DFT results

Compound, Symmetry, Case, Theory, Remark, Result
Sc2C, P-3m1, "(0001) biaxial strain, ε = +0.5%", r²SCAN, without LO-TO splitting, highest optical phonon frequency at Γ 467 cm-1
Ag2InF5, Immm, -, r²SCAN+D3(BJ)-ATM, -, volume per atom 14.7 Å^3/atom